First-principles data

We ran r2SCAN+rVV10 on Cs1 I4 K2 Rb1 in P2/m and found that its I 5p orbital occupancy per atom is 5.7 and its normalized first moment of the occupied I 5p projected density of states about the VBM is -0.50 eV. We ran DFT (r2SCAN) on Ni5 Pt4 Rh1 in P4/mmm and found that its magnetic polarization J is 0.63 T and its spin polarisation P(E_F) is -59 %. When Ac1 Np1 O6 Tm1 in P-31c is calculated with DFT (r2SCAN), the E_f is -3.55 eV atom⁻¹. We ran DFT (r2SCAN) on Ba1 Ca1 Pt1 Si3 in Fmmm and found that its interband ε_2 at 3 eV is 11 and its interband ε_2 at 5 eV is 6.2. When C1 O3 Ra1 in Pnma is calculated with r2SCAN+SOC, the spin splitting ΔE_VB is 0.00 meV, the k-linear spin-splitting coefficient of the valence band is 0.00 eV Å, the spin splitting Δ_CB is 0.00 meV and the spin-splitting strength α in the conduction band is 0.00 eV Å. When Ca1 Ni1 O8 S2 in C2/m is calculated with r2SCAN+U, the mean atoms-in-molecules (AIM) charge on Ca is 1.70 e, the mean atoms-in-molecules (AIM) charge on Ni is 1.47 e, the mean atoms-in-molecules (AIM) charge on S is 4.10 e and the mean atoms-in-molecules (AIM) charge on O is -1.42 e. When B1 F1 S1 in P21/m is calculated with r2SCAN+rVV10 shifted to the HSE06 gap, the photon energy hν at the 1 per micron onset of direct absorption is 4.65 eV, the calculated absorption onset energy minus bandgap is 0.57 eV, the photon energy hν at the 10 per micron onset of direct absorption is 6.08 eV, the direct contribution to the absorption coefficient at 589 nm is 0.00 per μm and the ideal solar cell efficiency for a 0.5 μm thick absorber with direct absorption only is 0.0 %. When hexagonal SrNiO3 in P63/mmc is calculated with r2SCAN+U, the Ni 3d orbital occupancy per atom is 8.0, the normalized first moment of the occupied Ni 3d projected density of states about the VBM is -3.77 eV, the O 2p orbital occupancy per atom is 5.0 and the normalized first moment of the occupied O 2p projected density of states about the VBM is -2.41 eV. We ran DFT (r2SCAN) on the 193Ir Mössbauer effect in Ir5 Nb2 Ti1 in Pbam and found that its ⟨δ⟩ relative to Ir metal is 0.78 mm/s. We ran DFT (r2SCAN) on Co1 Fe1 Si2 Y2 in P-4m2 and found that its average spin moment per Fe atom including induced moments is 0.97 Bohr magnetons and its average spin moment per Co atom including induced moments is 0.66 Bohr magnetons. When Al1 O4 Ta1 in Cmmm is calculated with DFT (r2SCAN), the E_coh (SOC) is 6.89 eV atom⁻¹. When C1 Hf2 Mn2 Si2 in C2/m is calculated with DFT (r2SCAN), the DOS at the Fermi level (SOC included) is 0.41 per eV per atom and the E_coh (SOC) is 5.66 eV atom⁻¹. When Al2 Ga1 Ge2 Pd1 Sc3 in Amm2 is calculated with DFT (r2SCAN), the 450 nm reflectance is 50 %, the 550 nm reflectance is 51 %, the 633 nm reflectance is 51 % and the 650 nm reflectance is 51 %. We ran r2SCAN+rVV10 shifted to the HSE06 gap on Cs4USe4 in I-42m and found that its refractive index extrapolated to infinite wavelength is 1.88, its high-frequency relative permittivity is 3.52, its refractive index at a wavelength of 589 nm is 1.93, its Δn(λ → ∞) is 0.016, its birefringence at 589 nm is 0.018 and its constringence is 21. When Co12 Dy2 P7 in P-6 is calculated with DFT (r2SCAN), the Dy 5d PDOS at E_F (states/eV/Dy atom) is 0.30, the Co 3d PDOS at E_F (states/eV/Co atom) is 0.37 and the P 3p PDOS at E_F (states/eV/P atom) is 0.17. When Ba3 P2 Se8 in P-3m1 is calculated with r2SCAN+rVV10, the mean atomic volume is 29.0 Å3/atom. When RbTl2UI8 in P-1 is calculated with r2SCAN+U, the magnetic moment is 0.00 μB/atom. When Mo2 Ni1 P3 in C2/m is calculated with DFT (r2SCAN), the N(E_F) is 0.46 per eV per atom. When Ba1 Pd1 Sn1 in P213 is calculated with hybrid DFT (HSE06), the calculated band-gap energy is 0.00 eV. We ran DFT (r2SCAN) on Al3 Ca4 Pd1 in Pmm2 and found that its interband ε_2 at 0.5 eV is 46, its interband ε_2 at 0.75 eV is 51, its interband ε_2 at 1 eV is 30, its interband ε_2 at 1.25 eV is 20, its interband ε_2 at 1.5 eV is 18 and its interband ε_2 at 2 eV is 12. When N2 Sb3 Sr7 in I4/mmm is calculated with r2SCAN+rVV10, the 450 nm reflectance is 30 %, the 550 nm reflectance is 25 %, the 633 nm reflectance is 21 % and the 650 nm reflectance is 20 %. We ran DFT (r2SCAN) on SrCuAl3 in I4mm and found that its mean atoms-in-molecules (AIM) basin volume for Sr is 18.7 Å³, its mean atoms-in-molecules (AIM) basin volume for Cu is 26.2 Å³ and its mean atoms-in-molecules (AIM) basin volume for Al is 18.8 Å³. We ran hybrid DFT (HSE06) on Na4 Si2 Sr1 Te6 in C2 and found that its calculated E_g^dir is 2.71 eV, its calculated electronic band gap E_g with SOC included is 2.50 eV and its calculated SOC-corrected minimum direct gap is 2.62 eV. When Cl2 O6 Te2 Zn3 in C2/m is calculated with r2SCAN+rVV10 shifted to the HSE06 gap, the refractive index extrapolated to infinite wavelength is 1.91, the high-frequency relative permittivity is 3.66, the refractive index at a wavelength of 589 nm is 1.96, the Δn(λ → ∞) is 0.127, the birefringence at 589 nm is 0.138 and the constringence is 28.